{"formula": "Ni31Si12", "sg": "P321", "xc": "DFT (r2SCAN)", "remark": "−0.55 eV on another face", "adsorption energy of N by r2SCAN [eV]": -0.78}
{"formula": "ScMgCo4B4", "sg": "P4/mmm", "xc": "DFT (r2SCAN)", "shear modulus [GPa]": 120, "Young's modulus [GPa]": 297}
{"formula": "CsGaTe2", "sg": "C2/c", "case": "(010) surface", "xc": "DFT (r2SCAN)", "remark": "on (010), C next to Ga, H to Cs and Te", "energy of CH4's fragments side by side in r2SCAN [eV]": 2.38}
{"formula": "TmFeAl", "sg": "Amm2", "case": "(100) surface", "xc": "DFT (r2SCAN)", "surface energy [J/m2]": 1.51}
{"formula": "(001) Cd2Ge2SbAs3 surface", "sg": "C2", "xc": "r2SCAN+rVV10", "surface energy [J/m2]": 0.68}
{"formula": "Sr3Ga2O6", "sg": "R3c", "xc": "derived from HSE06, and from the study of self-trapping (r2SCAN, with the carrier's self-interaction removed), with any spin-orbit correction", "theoretical band gap, with any spin-orbit shift, less the depth of the self-trapped hole's level [eV]": 2.47}
{"formula": "Tl2HgCl8", "sg": "C2/m", "xc": "r2SCAN+rVV10", "net moment [μB/atom]": 0.00}
{"formula": "Tl2CdBr2Cl2", "sg": "I4/mmm", "case": "(110) surface", "xc": "r2SCAN+rVV10", "remark": "may be polar", "surface energy [J/m2]": 0.54}
{"formula": "(100) In7SbSi8O28 surface", "sg": "C2", "xc": "DFT (r2SCAN)", "surface energy [J/m2]": 1.05}
{"formula": "Hf2Al3C4", "sg": "P63/mmc", "case": "carbon self-interstitial (C_{i})", "xc": "DFT (r2SCAN)", "binding energy of one added C atom [eV]": -3.36, "volume that one added C atom takes up [Å³]": 11.7, "change of the cell's net moment with one C atom added [μB]": 0.00}
{"formula": "Ca6Si2O", "sg": "P21/c", "xc": "DFT (r2SCAN)", "electronic permittivity by r2SCAN": 12.92}
{"formula": "Zr2PCl2", "sg": "P-3m1", "xc": "r2SCAN+D4", "net moment [μB/atom]": 0.00}
{"formula": "VFeAs2", "sg": "P21/m", "xc": "DFT (r2SCAN)", "net moment [μB/atom]": 0.00}
{"formula": "BaMnTeO6", "sg": "P312", "case": "(0001) surface", "xc": "DFT (r2SCAN)", "adsorption energy of H2O on a metal or metalloid ion [eV]": -1.09, "adsorption energy of CO on a metal or metalloid ion [eV]": -0.33, "adsorption energy of CO on a metal or metalloid ion less that of H2O [eV]": 0.76}
{"formula": "Ni3RhGe4", "sg": "P21/m", "xc": "DFT (r2SCAN)", "shear modulus [GPa]": 70, "Young's modulus [GPa]": 183}
{"formula": "Ni2Pt3", "sg": "I4/mmm", "xc": "DFT (r2SCAN)", "energy of formation [eV/atom]": -0.12}
{"formula": "Ag2CdGeTe4", "sg": "I-4", "xc": "DFT (r2SCAN)", "electronic permittivity by r2SCAN": 11.75}
{"formula": "Sr2La2O5", "sg": "Cc", "xc": "r2SCAN+U ΔSCF, scaled to measurement", "estimated energy of Ce³⁺'s lowest 4f-5d absorption [eV]": 2.77}
{"formula": "Ba15CaSn8O32", "sg": "Cm", "xc": "r2SCANh", "theoretical band gap [eV]": 4.39}
{"formula": "Y2MgTe4", "sg": "Imma", "xc": "hybrid DFT (HSE06)", "theoretical band gap [eV]": 1.17}
{"formula": "rock-salt SnTe", "sg": "Fm-3m", "xc": "optB86b-vdW", "energy of formation [eV/atom]": -0.30, "experiment": "formation enthalpy = -61.9 kJ/mol (298.15 K)"}
{"formula": "Ba8Bi15PO48", "sg": "P312", "case": "gap: HSE06, wavelength: 589, thickness: 500", "xc": "r2SCAN with spin-orbit coupling, by independent particles and with the shift to HSE06's gap", "spread of the onset of absorption between polarisations with spin-orbit coupling [eV]": 0.16, "absorption coefficient at 589 nm with spin-orbit coupling [per μm]": 0, "limiting solar efficiency of a film 500 nm thick with spin-orbit coupling [%]": 3.5, "electronic permittivity by independent particles with spin-orbit coupling": 4.00}
{"formula": "Ru2Si3", "sg": "Pbcn", "case": "interstitial Ni", "xc": "r2SCAN, against HSE06's band edges", "defect's donor level, below the conduction-band bottom [eV]": 0.76, "defect's deepest level, from the nearer band edge [eV]": 0.33}
{"formula": "Cu16Zn7NiSn8Se24S8", "sg": "P1", "xc": "DFT (r2SCAN)", "energy of formation [eV/atom]": -0.48}